MgBe2As2 (P-3m1), (11-20) surface, 15.1 Å film | PBEsol | ionisation energy 4.45 eV
c-Si(311), H-terminated 9.8 Å slab | rSCAN (remark: doubtful: it includes the strain energy of another functional's geometry) | surface energy referenced to the bulk and molecular H2 0.340 J/m2
Si3Ge2Sn (P3m1) | PET-OMat-S (machine-learned potential) | ΔH_f 0.09 eV/atom
RhPt2 (P-3m1) | PET-OMat-S (machine-learned potential) | ΔH_f -0.01 eV/atom
2H-SiC(10-10) (P6_3mc), H-terminated 10.7 Å slab | PBE (remark: doubtful: it includes the strain energy of another functional's geometry) | surface energy referenced to the bulk and molecular H2 -0.069 J/m2
Ta2O5(010) (Cmmm), 13.0 Å slab | PBE | ionisation energy 5.33 eV
Au2Pd, (001)-oriented film, thickness t ≈ 12 Å | r2SCAN+SOC | electronic density of states near the Fermi level (within about 0.2 eV) 0.406 states/eV per atom
ordered Sn0.25Si0.25Ge0.5(11-20) (P3m1), H-terminated 8.2 Å slab | PBEsol | surface energy referenced to the bulk and molecular H2 0.250 J/m2
Mo2NbWTa2C3N3 (Cm) | PET-OMat-S (machine-learned potential) | transverse sound velocity v_t of the polycrystalline aggregate 3.707 km s⁻¹ | Θ_D (elastic) 560.6 K
wurtzite GaN (P6_3mc), neutral N_i defect, 36-atom supercell | PBE | cell spin magnetic moment 1 Bohr magnetons | max. atomic spin moment m_s 0.288 Bohr magnetons
SrCsCl3(110) (Cmcm), 8.3 Å slab | HSE06@PBE | calculated lowest direct bandgap 6.107 eV
Al2NiTi3Zr3 (Amm2) | SevenNet-0 (machine-learned potential) | ΔH_f -0.31 eV/atom
Bi2Na2S3Te(010) (Cm), 8.3 Å slab | PBE0@PBE | calculated lowest direct bandgap 3.078 eV
Zn2Mg2STe3 (Cm) | PBE0@PBE | calculated electronic band gap 2.65 eV
Hf2SSe3 (P-3m1) | PET-OMat-S+D3(BJ) (machine-learned potential) | mean atomic volume 23.7 Å3/atom
ZrSnSe4 (P-3m1), Bi substituting for Sn, 1 in 4 | vdW-DF (remark: doubtful: the moment doesn't fit the electron count, so bands are partly filled on this k-mesh) | cell spin magnetic moment 0.555 Bohr magnetons | max. atomic spin moment m_s 0.072 Bohr magnetons